DFT results

Au incorporated on the Si sublattice in 4H-SiC (space group P6_3mc) (4H phase, 1×10²⁰ defects/cm³ on Si h sites, -1 charge state, spin moment 2 μB each, excluding scattering by free carriers) was studied in PBEsol (partly with r2SCAN force constants) + T-matrix and Boltzmann transport (remark: the same calculation in r2SCAN missed its lab check on dopants that give free carriers; the defect's scattering is probably a little low; leaves out scattering by the defect's spin or reorientation; from a small supercell, whose images affect the defect strongly; rough, as its distortion may be an artifact of one k-point; the force constants are rough; sensitive to a small gap between the defect's levels), where its mean phonon-defect scattering rate from the force-constant change alone (2 THz) equals 1.5 ns⁻¹, its mean phonon-defect scattering rate from the force-constant change alone (3 THz) equals 10 ns⁻¹, its mean phonon-defect scattering rate from the force-constant change alone (4 THz) equals 58 ns⁻¹, its mean phonon-defect scattering rate from the force-constant change alone (6 THz) equals 230 ns⁻¹, its mean phonon-defect scattering rate from the force-constant change alone (8 THz) equals 170 ns⁻¹ and its mean phonon-defect scattering rate from the force-constant change alone (12 THz) equals 110 ns⁻¹.